First-principles data

At the HSE level, C_O near the interface of an a-SiO₂ layer on a-InGaZnO₄ (model #2) (in the amorphous InGaZnO₄, 6.6 Å away from interface 1) (remark: one site in one model; a metastable level; includes a wider rearrangement of the stack; an unsure charge correction; this method missed its lab check) shows a transition level above valence band of amorphous InGaZnO4 (+3/+2) of 1.61 eV.